DFT results

* theta-CuGa₂: r2SCAN with spin–orbit coupling (remark: not checked against measurements) spin-summed Fermi surface area 30.5 Å⁻², average Fermi velocity 12.7 ×10⁵ m/s, density of states at the Fermi level 0.235 states/(eV atom)